First-principles data

We ran r²SCAN on KBiSTe (#160) and found that its computed lowest direct band-gap energy E_dir is 1.788 eV.
When a neutral Va(Cu) center (site 7 of 7) in Cu14AlSn (#38) (48-atom simulation cell, with respect to the elemental phases) is calculated with HSE (remark: doubtful: it includes the strain energy of another functional's geometry), the E_form is 0.76 eV.
When a Mo(Cr) center in ScCrO4 (#63) (1 of 6 replaced) is calculated with GGA-PBEsol, the average DOS within approximately ±0.4 eV of the Fermi level is 0.340 states/eV per atom, the spin polarization P close to the Fermi level is 96.94 %, the total spin moment per cell is 6 Bohr magnetons and the maximum site-projected spin moment is 0.915 Bohr magnetons.
When Ti3Ni5 (P4/mmm) is calculated with SevenNet-l3i5 (machine-learned potential), the K0 is 188 GPa.